tetragonal V$_4$Ga$_3$ (space group I4/mmm, No. 139) by DFT (r2SCAN) => largest spin moment within a sphere 1.64 μB
Na3InAs2 (space group P21/c) by DFT (r2SCAN) => mean Bader basin volume (Na) 10.3 Å³, mean Bader basin volume (In) 24.2 Å³, mean Bader basin volume (As) 43.6 Å³
monoclinic GdO$_2$ (space group C2/m, No. 12) by r2SCAN shifted to the HSE06 gap => refractive index at 589 nm (at 42° from c) 1.96, refractive index at 589 nm (along b) 1.96, refractive index at 589 nm (at 34° from a) 2.09
PaRhSbH (space group P3m1) by DFT (r2SCAN) => electron mass (in the ab plane) 2.1 m_e, electron mass (along c) 4.1 m_e
rhombohedral ordered Y$_2$ZnGa$_{0.5}$Al$_{0.5}$ (space group R$\bar{3}$m, No. 166) by DFT (r2SCAN) => volume 23 Å³/atom
trigonal CaY$_2$Ag$_3$ (space group P$\bar{3}$m1, No. 164) by DFT (r2SCAN) => interband ε2 (0.5 eV) 76, interband ε2 (0.75 eV) 33, interband ε2 (1 eV) 13, interband ε2 (1.25 eV) 7.5, interband ε2 (1.5 eV) 5.2, interband ε2 (2 eV) 4.3
monoclinic InAl$_2$P$_3$ (space group Cc, No. 9) by DFT (r2SCAN) => elastic constant (C11) 152 GPa, elastic constant (C12) 52.9 GPa, elastic constant (C13) 43.2 GPa, elastic constant (C22) 152 GPa, elastic constant (C23) 43.3 GPa, elastic constant (C33) 161 GPa
monoclinic Y$_8$Cu$_2$S (space group C2/m, No. 12) by DFT (r2SCAN) => electrons per atom (filled shells, Y 4d) 2.1, band centre from the Fermi level (filled shells, Y 4d) -1.30 eV, electrons per atom (filled shells, Cu 3d) 9.7, band centre from the Fermi level (filled shells, Cu 3d) -3.34 eV, electrons per atom (filled shells, S 3p) 4.6, band centre from the Fermi level (filled shells, S 3p) -5.08 eV
tetragonal Ta$_2$Pt$_9$Ag (space group P4/mmm, No. 123) by DFT (r2SCAN) => states at the Fermi level 0.41 per eV per atom
hexagonal Fe$_2$B$_3$ (space group P6$_3$/mmc, No. 194) by DFT (r2SCAN) => shear modulus 173 GPa, Young's modulus 434 GPa, Poisson ratio 0.25, density 6.18 g/cm³, hydrostatic bulk modulus 285 GPa, universal anisotropy index 1.2
tetragonal Ca$_3$LaGa$_4$ (space group P4/mmm, No. 123) by DFT (r2SCAN) => mean Bader basin volume (Ca) 14.8 Å³, mean Bader basin volume (La) 25.1 Å³, mean Bader basin volume (Ga) 32.7 Å³
monoclinic Ca$_2$CeNbN$_4$ (space group P2/m, No. 10) by DFT (r2SCAN) => nearest neighbours (Nb–N) 2.14 Å, nearest neighbours (Ce–N) 2.36 Å, nearest neighbours (Ca–N) 2.44 Å
cubic Th$_6$Mn$_{23}$ (space group Fm$\bar{3}$m, No. 225) by DFT (r2SCAN) => colour CIELAB (L*) 82, colour CIELAB (a*) -1, colour CIELAB (b*) 6, colour CIELAB (C*) 6
monoclinic KZnBr$_3$·2H$_2$O (space group P2$_1$/c, No. 14) by DFT (r2SCAN) => elastic constant (C46) 0.4 GPa
tetragonal YPt$_2$In$_7$ (space group I4/mmm, No. 139) by DFT (r2SCAN) => elastic constant (C11) 143 GPa, elastic constant (C12) 46.1 GPa, elastic constant (C13) 62.0 GPa, elastic constant (C33) 135 GPa, elastic constant (C44) 38.4 GPa, elastic constant (C66) 36.5 GPa
orthorhombic CsTbHgSe$_3$ (space group Cmcm, No. 63) by r2SCAN+rVV10 => nearest neighbours (Hg–Se) 2.59 Å, nearest neighbours (Tb–Se) 2.91 Å, nearest neighbours (Cs–Se) 3.60 Å